Calculated properties

formula  case  functional  remark  ⟨ICOHP⟩ of F–Cu bonds for an added F atom bound to 3 Cu with at least one of them over 0.6 Å higher than itself [eV]  mean fluorine–copper bond order from ICOBI for added fluorine that is 3-fold coordinated by copper and sits over 0.6 Å below at least one of those atoms
F-adsorbed Cu(100) (θ = 15.8 F/nm², initially adsorbate-free surface)  1.01 nm² cell  r2SCAN+rVV10  a rebuilt layer, which a real surface needn't reach; from a provisional projection  -1.25  0.14